Formula & Space group & Functional & Density of states within about 0.4 eV of the Fermi level [states/eV per atom] \\
\hline
HfZrSe2Te2 & P3m1 & DFT (PBE) & 0.181 \\